We ran GGA-PBEsol on the band of the bend of OH bonded to Si (the lower in wavenumber of 2 such; 3 modes per cell) on α-quartz SiO₂(0001) slab with geminal silanols at 9.7 per nm² (computational cell 1.4 nm² in area) (remark: not checked against measurements; rough, from few k-points) and found that its IR intensity per cell summed over both in-plane directions is 530 km/mol.